DFT results

DFT-HSE06 run on GdOs2Si2 [I4/mmm], (100) surface plane, 6.2 Å slab finished: total magnetic moment per atom = 1.44 Bohr magnetons per atom